{"compound": "rutile GeO2", "space_group": "P42/mnm", "system": "P on O's site", "method": "HSE", "distance from the P atom to its nearest neighbour, O (charge +7) [Å]": 1.52, "displacement of the P atom from the lattice site (charge +7) [Å]": 1.67}